Relaxed structures from a DFT study of Pt on Ga's site in GaAl3P4 (P-43m)

They can include metastable forms and reference structures, such as a clean host or a free molecule. Learned potentials proposed many of the starting structures, and made any amorphous part.

A periodic cell (Al36Ga11P48Pt, charge -2, atomic moments summing to 0.6 μB), relaxed in r2SCAN:
96
Lattice="5.4726 10.9453 5.4726 5.4726 5.4726 -10.9453 -5.4726 10.9453 -5.4726" pbc="T T T"
P 1.371 17.698 -15.029
P 1.371 15.044 -12.314
Al 2.73 13.673 -10.952
Ga -0.001 16.412 -10.952
Al 2.738 19.159 -10.953
P 4.108 9.532 -9.584
P 1.379 12.298 -9.576
P -1.366 15.034 -9.576
P 4.107 15.037 -9.583
P 1.373 17.787 -9.575
P 4.107 20.528 -9.584
Al 5.511 8.143 -8.237
Al 2.747 10.907 -8.221
Al 0 13.66 -8.206
Al 5.479 13.676 -8.202
Al 2.743 16.409 -8.214
Al 5.482 19.16 -8.214
Al 2.74 21.896 -8.211
Al 5.431 24.681 -8.241
P 9.551 17.724 -6.856
P 4.103 17.787 -6.852
P 4.096 6.835 -6.842
P 1.37 9.561 -6.839
P 6.838 9.576 -6.85
P -1.373 12.307 -6.848
P 4.097 12.301 -6.849
P 1.367 15.045 -6.848
P 6.844 15.045 -6.849
P 1.367 20.52 -6.847
P 6.847 20.524 -6.844
P 4.102 23.268 -6.847
Al 2.738 8.189 -5.47
Ga -0.009 10.937 -5.474
Ga 5.486 10.945 -5.47
Al 2.736 13.676 -5.477
Ga -0.001 16.412 -5.462
Ga 5.483 16.414 -5.476
Al 8.232 19.095 -5.52
Al 2.744 19.154 -5.472
Ga 5.478 21.889 -5.498
Al -2.775 13.606 -5.429
Al 8.245 13.745 -5.429
P 1.37 6.825 -4.092
P -1.369 9.57 -4.101
P 4.099 9.575 -4.105
P 1.368 12.314 -4.102
P 6.845 12.324 -4.103
P -1.382 15.042 -4.109
P 4.099 15.046 -4.107
P 9.567 15.127 -4.081
P 1.371 17.789 -4.109
P 6.844 17.783 -4.102
P 4.134 20.519 -4.131
Al 2.723 5.433 -2.724
Al -0.008 8.2 -2.742
Al 5.469 8.203 -2.736
Al 2.729 10.937 -2.731
Al -2.734 10.959 -2.733
Al -0.007 13.687 -2.734
Al 5.476 13.684 -2.73
Al -2.72 16.427 -2.721
Al 2.736 16.422 -2.734
Al 8.195 16.387 -2.729
Al 5.471 19.141 -2.748
Al 0.047 19.209 -2.711
Al 2.745 21.852 -2.75
P 1.359 4.057 -1.364
P -1.373 6.829 -1.372
P 4.096 6.828 -1.376
P 1.363 9.564 -1.367
P -1.36 12.316 -1.361
P 4.093 12.316 -1.373
P 1.363 15.056 -1.366
P -1.367 17.829 -1.37
P 4.103 17.787 -1.371
P 1.399 20.574 -1.391
P 6.82 15.044 -1.34
Ga -0.001 5.44 0
Al 2.743 8.203 0.006
Ga 5.468 10.942 0.008
Ga -0.002 10.955 -0.002
Al 2.733 13.687 0.009
Al 8.196 13.665 0.003
Ga 5.452 16.411 0.006
Ga 0.001 16.454 0
Al 2.711 19.203 -0.046
Pt 0.002 21.883 -0.016
P 1.369 6.831 1.369
P 4.098 9.572 1.369
P 1.355 12.314 1.354
P 6.843 12.305 1.374
P 4.101 15.049 1.378
P 1.369 17.825 1.365
Al 2.735 10.969 2.733
Al 2.718 16.42 2.72
Al 5.423 13.616 2.763

A periodic cell (Al36Ga11P48Pt, atomic moments summing to 1.7 μB), relaxed in r2SCAN:
96
Lattice="5.4726 10.9453 5.4726 5.4726 5.4726 -10.9453 -5.4726 10.9453 -5.4726" pbc="T T T"
Al 0.001 13.69 -13.686
P 1.367 15.053 -12.317
Al 2.745 8.202 -10.938
Ga 0.002 10.951 -10.946
Al 2.735 13.687 -10.946
Ga 0 16.42 -10.945
Al 2.736 19.153 -10.946
P 4.108 9.578 -9.579
P 1.373 12.319 -9.574
P -1.368 15.051 -9.575
P 4.106 15.051 -9.578
P 1.371 17.788 -9.574
P 4.107 20.52 -9.579
Al 2.737 5.478 -8.211
Al 0.003 8.212 -8.208
Al 5.468 8.204 -8.214
Al 2.739 10.943 -8.211
Al -2.737 10.95 -8.208
Al 0 13.682 -8.207
Al 5.476 13.686 -8.207
Al 2.738 16.417 -8.209
Al 5.476 19.153 -8.207
Al 2.74 21.888 -8.21
P 4.102 6.844 -6.844
P 1.371 9.579 -6.841
P 6.841 9.575 -6.845
P -1.371 12.317 -6.843
P 4.101 12.32 -6.847
P 1.37 15.051 -6.841
P 6.845 15.055 -6.842
P 4.099 17.792 -6.843
P 1.368 20.526 -6.842
P 6.847 20.517 -6.836
P 4.099 23.266 -6.843
Al 2.736 2.739 -5.469
Ga 0 5.478 -5.471
Al -2.741 8.218 -5.473
Al 2.738 8.209 -5.472
Pt -5.467 10.935 -5.466
Ga 0 10.947 -5.473
Ga 5.47 10.947 -5.475
Al -2.741 13.678 -5.477
Al 2.737 13.683 -5.47
Al 8.21 13.687 -5.474
Ga -0.003 16.42 -5.475
Ga 5.472 16.421 -5.474
Al 2.734 19.157 -5.472
P 1.371 6.847 -4.099
P -1.373 9.583 -4.105
P 4.104 9.578 -4.102
P -4.115 12.312 -4.116
P 1.37 12.316 -4.103
P 6.843 12.314 -4.102
P -1.372 15.048 -4.105
P 4.104 15.054 -4.104
P 9.576 15.058 -4.108
P 1.37 17.787 -4.101
P 6.841 17.789 -4.103
P 4.105 20.522 -4.105
Al 0.008 2.73 -2.728
Al -2.737 5.471 -2.737
Al 2.734 5.47 -2.735
Al -0.003 8.215 -2.738
Al 5.475 8.21 -2.736
Al -2.745 10.948 -2.744
Al 2.735 10.944 -2.735
Al -0.001 13.68 -2.737
Al 5.473 13.684 -2.738
Al 2.735 16.416 -2.732
Al -0.003 19.16 -2.734
P 1.367 4.106 -1.366
P -1.373 6.848 -1.373
P 4.099 6.847 -1.373
P 1.367 9.578 -1.368
P -1.375 12.317 -1.376
P 4.101 12.318 -1.373
P 1.367 15.047 -1.366
P 6.841 15.049 -1.368
P -1.371 17.793 -1.371
P 4.101 17.793 -1.373
P 1.363 20.532 -1.369
Ga -0.001 5.479 -0.001
Al 2.737 8.214 0.002
Ga 5.471 10.948 0
Ga -0.001 10.953 -0.001
Al 2.738 13.68 0.004
Ga 0.001 16.423 0.001
P 1.371 6.846 1.371
P 4.104 9.582 1.371
P 1.374 12.315 1.375
P 6.842 12.315 1.37
P 4.109 15.044 1.374
P 1.372 17.794 1.371
Al 2.737 5.473 2.737
Al 2.747 10.949 2.747
P 4.124 12.302 4.124

A periodic cell (Al36Ga11P48Pt, charge +2, atomic moments summing to 0.6 μB), relaxed in r2SCAN:
96
Lattice="5.4726 10.9453 5.4726 5.4726 5.4726 -10.9453 -5.4726 10.9453 -5.4726" pbc="T T T"
Al 0.044 13.688 -13.675
P 1.378 15.049 -12.295
P 4.099 23.257 -12.316
Pt 5.467 5.496 -10.948
Al 2.714 8.225 -10.913
Ga 0.002 10.973 -10.943
Al 2.749 13.678 -10.931
Ga 0.007 16.42 -10.935
Al 2.732 19.147 -10.945
P 4.109 9.58 -9.582
P 1.373 12.317 -9.57
P -1.361 15.051 -9.573
P 4.104 15.058 -9.574
P 1.367 17.791 -9.572
P 4.103 20.521 -9.584
Al 2.717 5.528 -8.199
Al -0.009 8.232 -8.197
Al 5.44 8.202 -8.213
Al 2.735 10.945 -8.204
Al -2.72 11.003 -8.222
Al 0.017 13.7 -8.206
Al 5.461 13.68 -8.218
Al 2.734 16.424 -8.207
Al 8.168 16.403 -8.241
Al 5.462 19.156 -8.207
Al 2.741 21.893 -8.223
P 6.846 9.56 -6.862
P 4.097 23.277 -6.857
P 4.106 6.842 -6.83
P 1.375 9.576 -6.838
P -1.344 12.316 -6.84
P 4.1 12.319 -6.845
P 1.373 15.065 -6.829
P 6.818 15.065 -6.849
P 9.569 17.748 -6.834
P 4.087 17.803 -6.838
P 1.367 20.538 -6.848
P 6.841 20.518 -6.84
Al 2.75 2.759 -5.48
Ga 0.008 5.495 -5.465
Al 2.744 8.223 -5.463
Ga 0.023 10.948 -5.464
Ga 5.471 10.948 -5.493
Al -2.724 13.68 -5.51
Al 2.735 13.687 -5.469
Al 8.193 13.693 -5.523
Ga -0.013 16.425 -5.47
Ga 5.447 16.429 -5.476
Al 2.716 19.168 -5.474
Al -2.714 8.209 -5.426
P 1.385 6.843 -4.098
P -1.336 9.573 -4.095
P 4.117 9.59 -4.103
P -4.094 12.236 -4.11
P 1.38 12.318 -4.099
P 6.854 12.33 -4.112
P -1.381 15.036 -4.098
P 4.094 15.064 -4.104
P 9.606 15.089 -4.126
P 1.36 17.807 -4.08
P 6.816 17.796 -4.104
P 4.088 20.529 -4.103
Al 5.467 13.693 -2.752
Al 0.033 2.748 -2.748
Al -2.726 5.474 -2.725
Al 2.749 5.473 -2.735
Al 0.023 8.202 -2.72
Al 5.476 8.216 -2.738
Al -2.69 10.904 -2.7
Al 2.744 10.948 -2.734
Al 0.004 13.675 -2.737
Al 2.724 16.42 -2.725
Al -0.046 19.172 -2.735
P 1.368 4.108 -1.364
P -1.365 6.846 -1.366
P 4.106 6.848 -1.369
P 1.379 9.582 -1.365
P -1.363 12.322 -1.364
P 4.111 12.327 -1.378
P 1.364 15.047 -1.364
P 6.841 15.053 -1.381
P 4.096 17.798 -1.373
P 1.36 20.565 -1.318
Ga 0.004 5.485 0.002
Al 2.735 8.208 -0.004
Ga 0.002 10.942 0.001
Ga 5.47 10.954 -0.014
Al 2.741 13.682 -0.004
Ga -0.001 16.414 0.001
P 1.37 6.849 1.369
P 4.098 9.595 1.36
P 1.36 12.333 1.361
P 6.842 12.325 1.352
P 4.108 15.04 1.376
P 1.374 17.779 1.372
Al 2.726 5.469 2.724

A periodic cell (Al18Ga5P24Pt, charge +2, net moment 1 μB), relaxed in HSE06:
48
Lattice="-5.4726 -5.4726 5.4726 -5.4726 5.4726 5.4726 -5.4726 0 -10.9453" pbc="T T T"
P -6.837 1.377 -6.832
Al -8.172 -2.723 -5.543
Ga -5.462 -0.005 -5.455
Al -8.167 2.743 -5.426
P -9.589 -4.171 -4.192
P -12.304 -1.364 -4.112
P -6.859 -1.383 -4.115
P -9.566 1.377 -4.12
Al -10.98 -2.754 -2.759
Al -13.618 0.07 -2.788
Al -10.883 2.782 -2.773
Al -2.766 -0.062 -2.734
Al -8.206 -0.002 -2.746
Al -5.462 2.723 -2.722
P -6.863 -4.103 -1.399
P -9.56 -1.409 -1.411
P -4.154 -1.368 -1.364
P -14.98 -1.286 -1.359
P -12.27 1.406 -1.414
P -6.845 1.361 -1.367
P -9.568 4.116 -1.364
Al -8.208 -2.751 -0.003
Ga -10.906 0 -0.038
Ga -5.507 -0.001 0.029
Al -8.205 2.728 -0.003
P -9.555 -4.104 1.391
P -12.26 -1.364 1.357
P -6.852 -1.41 1.405
P -1.432 -1.279 1.357
P -9.567 1.363 1.361
P -4.148 1.405 1.407
P -6.844 4.123 1.358
Al -13.649 -0.064 2.728
Al -8.208 0 2.738
Al -10.955 2.722 2.714
Al -5.438 -2.754 2.754
Al -2.795 0.071 2.781
Al -5.531 2.781 2.763
P -9.558 -1.38 4.104
P -4.111 -1.368 4.106
P -6.848 1.379 4.114
P -6.84 -4.165 4.194
Ga -10.949 -0.002 5.444
Al -8.242 2.747 5.422
Al -8.247 -2.718 5.536
Ga -5.471 0.016 5.469
Pt -5.472 5.41 5.465
P -9.578 1.379 6.831

A periodic cell (Al18Ga5P24Pt, charge +1), relaxed in HSE06:
48
Lattice="-5.4726 -5.4726 5.4726 -5.4726 5.4726 5.4726 -5.4726 0 -10.9453" pbc="T T T"
P -6.83 1.366 -6.858
Al -8.161 -2.737 -5.542
Ga -5.455 -0.005 -5.479
Al -8.14 2.749 -5.461
P -9.549 -4.208 -4.254
P -12.279 -1.383 -4.132
P -6.852 -1.371 -4.127
P -9.561 1.404 -4.13
Al -10.943 -2.809 -2.815
Al -5.494 -2.745 -2.756
Al -8.212 0.009 -2.756
Al -13.572 0.054 -2.803
Al -10.915 2.835 -2.821
Al -2.772 -0.042 -2.706
P -6.864 -4.108 -1.392
P -9.564 -1.422 -1.433
P -4.167 -1.371 -1.36
P -14.887 -1.253 -1.368
P -12.24 1.423 -1.437
P -6.844 1.364 -1.367
P -9.555 4.115 -1.385
Ga -10.901 0.001 -0.055
Al -8.208 -2.744 -0.001
Ga -5.511 -0.001 0.045
Al -8.205 2.734 -0.002
P -9.557 -4.11 1.385
P -12.245 -1.367 1.352
P -6.849 -1.42 1.427
P -1.514 -1.235 1.359
P -9.57 1.366 1.363
P -4.177 1.42 1.43
P -6.858 4.122 1.381
Al -10.923 -2.744 2.75
Al -13.645 -0.047 2.7
Al -8.203 0.01 2.75
Al -5.477 -2.81 2.811
Al -2.84 0.055 2.796
Al -5.5 2.833 2.81
P -9.569 -1.364 4.119
P -4.135 -1.385 4.124
P -6.853 1.406 4.124
P -6.883 -4.199 4.257
Al -8.263 -2.728 5.535
Ga -10.959 0.002 5.472
Ga -5.471 0.024 5.468
Al -8.266 2.756 5.46
Pt -5.467 5.332 5.455
P -9.582 1.37 6.857

A periodic cell (Al18Ga5P24Pt, net moment 3 μB), relaxed in HSE06:
48
Lattice="-5.4726 -5.4726 5.4726 -5.4726 5.4726 5.4726 -5.4726 0 -10.9453" pbc="T T T"
P -6.844 1.374 -6.842
Al -8.213 -2.737 -5.487
Ga -5.468 0.003 -5.476
Al -8.214 2.744 -5.47
P -9.586 -4.107 -4.116
P -6.844 -1.371 -4.113
P -9.573 1.37 -4.106
Al -10.956 -2.737 -2.745
Al -5.477 -2.735 -2.74
Al -8.208 -0.002 -2.742
Al -2.726 -0.001 -2.733
Al -10.936 2.742 -2.744
P -6.85 -4.104 -1.377
P -9.576 -1.374 -1.377
P -4.101 -1.37 -1.376
P -12.31 1.374 -1.374
P -6.842 1.372 -1.378
P -9.572 4.104 -1.372
Al -8.206 -2.734 -0.003
Ga -10.942 0 -0.002
Ga -5.471 0.001 -0.007
Pt -0.001 0.001 0
Al -8.207 2.737 -0.003
P -9.566 -4.103 1.369
P -12.312 -1.369 1.369
P -6.837 -1.371 1.37
P -1.362 -1.362 1.362
P -9.573 1.372 1.371
P -4.106 1.373 1.369
P -6.842 4.106 1.365
Al -10.939 -2.735 2.733
Al -5.459 -2.737 2.737
Al -13.688 -0.003 2.725
Al -8.207 -0.002 2.735
Al -2.73 0.009 2.728
Al -5.479 2.743 2.738
P -6.829 -4.106 4.109
P -9.57 -1.372 4.105
P -4.097 -1.362 4.095
P -6.842 1.37 4.1
Al -8.202 -2.738 5.48
Ga -10.945 0.003 5.467
Ga -5.471 0 5.469
Al -8.202 2.742 5.465
P -6.846 -1.361 6.843
P -9.572 1.372 6.838
Al -8.212 0.01 8.212
P -9.585 -1.358 9.581

A periodic cell (Al18Ga5P24Pt, charge -1, net moment 2 μB), relaxed in HSE06:
48
Lattice="-5.4726 -5.4726 5.4726 -5.4726 5.4726 5.4726 -5.4726 0 -10.9453" pbc="T T T"
P -6.837 1.371 -6.842
Al -8.227 -2.766 -5.475
Ga -5.463 0.001 -5.487
Al -8.205 2.769 -5.507
P -9.615 -4.156 -4.173
P -6.852 -1.365 -4.122
P -9.577 1.406 -4.117
Al -10.934 -2.777 -2.783
Al -13.633 0.009 -2.777
Al -8.223 0.012 -2.756
Al -10.972 2.785 -2.767
Al -5.485 -2.727 -2.742
Al -2.713 0.021 -2.703
P -6.854 -4.103 -1.379
P -9.582 -1.38 -1.391
P -4.108 -1.37 -1.377
P -14.957 -1.324 -1.435
P -12.294 1.381 -1.382
P -6.844 1.372 -1.38
P -9.562 4.105 -1.383
Al -8.208 -2.725 -0.002
Ga -10.942 0.001 -0.011
Ga -5.471 0 0.002
Al -8.207 2.742 -0.002
P -9.564 -4.104 1.373
P -12.306 -1.368 1.37
P -6.832 -1.379 1.386
P -1.449 -1.313 1.422
P -9.571 1.372 1.375
P -4.122 1.379 1.376
P -6.852 4.108 1.378
Al -10.932 -2.727 2.736
Al -13.703 0.019 2.697
Al -5.482 -2.778 2.778
Al -8.193 0.012 2.75
Al -2.78 0.008 2.77
Al -5.445 2.782 2.759
P -9.566 -1.364 4.116
P -4.123 -1.374 4.122
P -6.84 1.406 4.112
P -6.805 -4.154 4.17
Al -8.191 -2.763 5.469
Ga -10.953 0.004 5.479
Ga -5.471 0.009 5.469
Al -8.207 2.772 5.504
Pt -5.466 5.316 5.462
P -6.819 -1.373 6.815
P -9.578 1.372 6.838

A periodic cell (Al18Ga5P24Pt, charge -2, net moment 1 μB), relaxed in HSE06:
48
Lattice="-5.4726 -5.4726 5.4726 -5.4726 5.4726 5.4726 -5.4726 0 -10.9453" pbc="T T T"
P -6.874 1.372 -6.855
Ga -5.5 0 -5.511
Al -8.247 2.792 -5.53
Al -8.255 -2.807 -5.444
P -9.563 -4.182 -4.079
P -6.862 -1.374 -4.127
P -9.592 1.404 -4.123
P -4.132 1.368 -4.143
Al -10.92 -2.799 -2.777
Al -13.656 -0.038 -2.76
Al -8.237 0.008 -2.768
Al -2.752 0.021 -2.765
Al -11 2.785 -2.77
Al -5.489 -2.729 -2.739
P -9.593 -1.369 -1.382
P -4.105 -1.373 -1.388
P -12.313 1.366 -1.38
P -6.855 1.368 -1.392
P -9.576 4.094 -1.379
Al -8.213 -2.722 -0.006
Ga -10.959 0.001 -0.003
Ga -5.469 0.001 -0.013
Al -8.214 2.736 -0.007
P -12.324 -1.372 1.372
P -6.831 -1.37 1.369
P -1.394 -1.296 1.387
P -9.574 1.366 1.379
P -4.114 1.365 1.364
P -6.849 4.094 1.362
Al -10.941 -2.728 2.724
Al -13.675 0.023 2.749
Al -2.769 -0.037 2.743
Al -5.506 -2.804 2.763
Al -8.19 0.006 2.753
Al -5.429 2.782 2.753
P -6.863 -4.189 4.067
P -9.565 -1.376 4.111
P -4.128 -1.408 4.116
P -12.296 1.368 4.13
P -6.836 1.403 4.108
Al -8.17 -2.807 5.428
Ga -10.925 0 5.495
Ga -5.476 -0.015 5.463
Al -8.182 2.793 5.513
Pt -5.475 5.46 5.465
P -6.823 -1.405 6.811
P -9.551 1.372 6.84
P -9.56 -1.298 9.537

A periodic cell (Al18Ga5P24Pt, charge -3), relaxed in HSE06:
48
Lattice="-5.4726 -5.4726 5.4726 -5.4726 5.4726 5.4726 -5.4726 0 -10.9453" pbc="T T T"
P -6.854 1.349 -6.869
Al -8.255 2.747 -5.551
Ga -5.477 0 -5.516
Al -8.27 -2.781 -5.437
P -9.614 -4.12 -4.121
P -6.846 -1.361 -4.129
P -9.592 1.374 -4.117
P -4.113 1.359 -4.125
Al -10.928 -2.775 -2.784
Al -8.237 -0.006 -2.759
Al -11.026 2.735 -2.767
Al -5.495 -2.725 -2.731
Al -2.698 0.05 -2.707
P -6.856 -4.116 -1.363
P -9.606 -1.363 -1.364
P -4.081 -1.389 -1.387
P -12.342 1.343 -1.352
P -6.854 1.371 -1.395
P -9.583 4.079 -1.401
Al -8.218 -2.722 -0.006
Ga -10.981 -0.007 0.015
Ga -5.456 -0.008 -0.035
Al -8.221 2.742 -0.008
P -6.829 -1.359 1.347
P -4.096 1.343 1.335
P -12.354 -1.386 1.368
P -9.586 1.371 1.381
P -6.857 4.078 1.384
Al -10.948 -2.725 2.715
Al -2.709 -0.069 2.681
Al -13.741 0.048 2.689
Al -8.202 -0.006 2.742
Al -5.412 2.735 2.749
Al -5.509 -2.773 2.765
P -6.824 -4.117 4.101
P -9.594 -1.363 4.11
P -4.107 -1.376 4.094
P -6.85 1.378 4.098
P -4.138 4.1 4.105
Al -8.168 -2.78 5.419
Ga -10.964 -0.002 5.498
Ga -5.484 -0.031 5.461
Al -8.183 2.748 5.537
Pt -5.483 5.458 5.459
P -6.856 -1.376 6.833
P -6.822 4.103 6.82
P -9.586 1.348 6.852
Al -8.255 -0.068 8.245

A periodic cell (Al18Ga5P24Pt, charge +3), relaxed in HSE06:
48
Lattice="-5.4726 -5.4726 5.4726 -5.4726 5.4726 5.4726 -5.4726 0 -10.9453" pbc="T T T"
P -6.858 1.379 -6.82
Al -8.182 -2.714 -5.553
Ga -5.484 -0.014 -5.441
Al -8.204 2.725 -5.395
P -9.623 -4.154 -4.153
P -6.872 -1.402 -4.104
P -9.581 1.341 -4.11
P -4.094 1.362 -4.089
Al -2.776 -0.085 -2.767
Al -11.021 -2.717 -2.718
Al -8.208 -0.019 -2.737
Al -10.866 2.726 -2.733
Al -5.481 2.706 -2.733
P -6.869 -4.112 -1.403
P -9.566 -1.41 -1.399
P -4.153 -1.373 -1.373
P -12.305 1.379 -1.4
P -6.856 1.354 -1.373
P -9.59 4.113 -1.351
Al -8.217 -2.769 -0.01
Ga -10.919 -0.014 -0.03
Ga -5.516 -0.011 0.008
Pt -0.018 -0.003 0.002
Al -8.219 2.713 -0.012
P -1.359 -1.339 1.33
P -6.85 4.113 1.331
P -12.284 -1.369 1.353
P -6.866 -1.41 1.378
P -9.578 1.355 1.355
P -4.137 1.382 1.387
Al -5.418 -2.718 2.697
Al -13.658 -0.085 2.748
Al -8.227 -0.022 2.716
Al -10.958 2.707 2.711
Al -5.577 2.729 2.715
Al -2.766 0.071 2.757
P -6.814 -4.154 4.137
P -9.563 -1.407 4.081
P -4.103 -1.366 4.082
P -6.858 1.34 4.092
Ga -10.948 -0.02 5.418
Al -8.233 2.723 5.379
Al -8.252 -2.716 5.536
Ga -5.482 0.002 5.463
P -6.864 -1.36 6.847
P -9.584 1.376 6.805
Al -8.2 0.074 8.169
P -9.625 -1.322 9.614

A periodic cell (Al18Ga5P24Pt, charge +1, net moment 2 μB), relaxed in HSE06:
48
Lattice="-5.4726 -5.4726 5.4726 -5.4726 5.4726 5.4726 -5.4726 0 -10.9453" pbc="T T T"
P -6.872 1.393 -6.823
Al -8.212 -2.771 -5.5
Ga -5.498 -0.002 -5.469
Al -8.216 2.787 -5.447
P -9.564 -4.195 -4.084
P -6.872 -1.393 -4.115
P -9.577 1.39 -4.114
Al -13.625 0.044 -2.788
Al -8.214 0.002 -2.75
Al -2.781 -0.044 -2.786
Al -10.91 2.784 -2.752
Al -10.966 -2.765 -2.741
Al -5.46 2.729 -2.732
P -9.57 -1.393 -1.398
P -4.131 -1.364 -1.378
P -12.285 1.392 -1.4
P -6.845 1.363 -1.378
P -9.573 4.112 -1.348
Al -8.207 -2.739 -0.003
Ga -10.921 0 -0.02
Ga -5.493 -0.002 0.011
Al -8.206 2.723 -0.003
P -6.84 4.114 1.341
P -9.584 -4.102 1.354
P -12.282 -1.362 1.37
P -6.842 -1.394 1.394
P -1.388 -1.264 1.385
P -9.569 1.365 1.371
P -4.133 1.39 1.391
Al -5.45 -2.77 2.737
Al -8.2 0.002 2.743
Al -10.956 2.729 2.724
Al -5.504 2.782 2.742
Al -13.633 -0.045 2.778
Al -2.79 0.046 2.782
P -6.859 -4.199 4.088
P -9.544 -1.392 4.106
P -4.116 -1.391 4.113
P -12.303 1.37 4.111
P -6.837 1.389 4.108
Al -8.197 2.787 5.44
Pt -5.471 -5.468 5.472
Al -8.205 -2.769 5.494
Ga -10.915 -0.001 5.46
Ga -5.47 0.009 5.469
P -6.826 -1.387 6.825
P -9.542 1.392 6.82
P -9.558 -1.268 9.554

A periodic cell (Al18Ga5P24Pt, charge -1), relaxed in HSE06:
48
Lattice="-5.4726 -5.4726 5.4726 -5.4726 5.4726 5.4726 -5.4726 0 -10.9453" pbc="T T T"
P -6.914 1.388 -6.838
Al -8.262 -2.853 -5.457
Ga -5.543 -0.01 -5.506
Al -8.255 2.836 -5.508
P -4.162 1.363 -4.161
P -6.897 -1.406 -4.13
P -9.603 1.421 -4.133
P -9.535 -4.284 -4.047
Al -10.932 -2.845 -2.778
Al -8.247 0.009 -2.778
Al -2.814 -0.025 -2.825
Al -10.985 2.825 -2.78
Al -5.497 -2.742 -2.747
Al -5.47 2.731 -2.744
P -9.59 -1.4 -1.413
P -4.136 -1.369 -1.39
P -12.292 1.38 -1.409
P -6.861 1.353 -1.392
P -9.588 4.094 -1.355
Al -8.22 -2.733 -0.005
Ga -10.94 -0.006 -0.028
Ga -5.494 -0.006 0.007
Al -8.219 2.718 -0.008
P -6.851 4.096 1.338
P -12.3 -1.367 1.371
P -6.843 -1.398 1.395
P -1.435 -1.202 1.417
P -9.576 1.352 1.376
P -4.146 1.381 1.388
Al -5.508 -2.849 2.762
Al -13.623 -0.027 2.808
Al -8.191 0.006 2.76
Al -2.842 -0.01 2.8
Al -5.453 2.825 2.761
P -6.903 -4.288 4.036
P -9.544 -1.404 4.113
P -4.159 -1.446 4.136
P -12.281 1.368 4.144
P -6.835 1.421 4.112
Al -8.177 -2.851 5.435
Ga -10.9 -0.008 5.485
Ga -5.484 -0.009 5.463
Al -8.182 2.834 5.49
Pt -5.48 5.461 5.467
P -6.808 -1.444 6.79
P -9.527 1.388 6.82
Al -8.124 -0.01 8.125
P -9.53 -1.203 9.509

A periodic cell (Al18Ga5P24Pt, net moment 1 μB), relaxed in HSE06:
48
Lattice="-5.4726 -5.4726 5.4726 -5.4726 5.4726 5.4726 -5.4726 0 -10.9453" pbc="T T T"
P -6.871 1.395 -6.824
Al -8.234 -2.803 -5.484
Ga -5.496 0.002 -5.476
Al -8.214 2.817 -5.484
P -9.601 -4.244 -4.145
P -6.878 -1.391 -4.126
P -9.582 1.426 -4.121
Al -10.943 -2.808 -2.776
Al -13.566 0.04 -2.84
Al -8.225 0.015 -2.764
Al -2.755 -0.02 -2.754
Al -10.953 2.827 -2.771
Al -5.489 -2.736 -2.747
P -14.93 -1.222 -1.466
P -6.839 -4.104 -1.367
P -9.575 -1.396 -1.412
P -4.13 -1.361 -1.38
P -12.274 1.401 -1.406
P -6.845 1.365 -1.378
P -9.572 4.113 -1.356
Al -8.207 -2.731 -0.002
Ga -10.925 0.001 -0.027
Ga -5.489 -0.002 0.019
Al -8.207 2.731 -0.003
P -9.578 -4.104 1.361
P -12.284 -1.359 1.374
P -6.837 -1.398 1.408
P -9.57 1.366 1.373
P -4.144 1.398 1.398
P -6.843 4.115 1.35
P -1.48 -1.211 1.454
Al -10.927 -2.735 2.741
Al -13.661 -0.021 2.748
Al -5.473 -2.812 2.772
Al -8.191 0.015 2.758
Al -2.848 0.042 2.833
Al -5.464 2.825 2.761
P -6.821 -4.245 4.146
P -9.539 -1.389 4.119
P -4.147 -1.407 4.142
P -6.833 1.426 4.115
Al -8.185 -2.801 5.479
Ga -10.919 0.004 5.469
Ga -5.47 0.022 5.468
Al -8.198 2.819 5.48
Pt -5.467 5.287 5.465
P -6.794 -1.405 6.795
P -9.541 1.394 6.82

A periodic cell (Al18Ga5P24Pt, charge +2, net moment 1 μB), relaxed in DD-RSH-CAM:
48
Lattice="-5.4726 -5.4726 5.4726 -5.4726 5.4726 5.4726 -5.4726 0 -10.9453" pbc="T T T"
P -6.842 1.383 -6.83
Al -8.178 -2.729 -5.545
Ga -5.463 -0.005 -5.453
Al -8.173 2.749 -5.427
P -9.597 -4.172 -4.194
P -12.308 -1.364 -4.108
P -6.865 -1.39 -4.115
P -9.563 1.379 -4.117
Al -10.983 -2.756 -2.761
Al -13.621 0.072 -2.787
Al -10.882 2.786 -2.778
Al -2.759 -0.062 -2.728
Al -8.206 -0.003 -2.747
Al -5.461 2.723 -2.721
P -6.869 -4.103 -1.406
P -9.558 -1.415 -1.416
P -4.152 -1.371 -1.367
P -14.981 -1.282 -1.361
P -12.27 1.412 -1.421
P -6.847 1.362 -1.37
P -9.565 4.114 -1.365
Al -8.208 -2.753 -0.003
Ga -10.907 -0.001 -0.041
Ga -5.506 -0.002 0.032
Al -8.204 2.728 -0.003
P -9.549 -4.103 1.398
P -12.262 -1.367 1.36
P -6.854 -1.416 1.41
P -1.431 -1.275 1.359
P -9.565 1.364 1.363
P -4.147 1.41 1.413
P -6.846 4.12 1.359
Al -13.656 -0.065 2.722
Al -8.207 -0.001 2.739
Al -10.956 2.722 2.713
Al -5.435 -2.758 2.757
Al -2.792 0.073 2.78
Al -5.532 2.786 2.768
P -9.552 -1.386 4.104
P -4.107 -1.368 4.101
P -6.851 1.381 4.111
P -6.833 -4.166 4.197
Ga -10.948 -0.002 5.443
Al -8.236 2.753 5.423
Al -8.242 -2.722 5.538
Ga -5.471 0.016 5.469
Pt -5.472 5.408 5.465
P -9.572 1.385 6.829
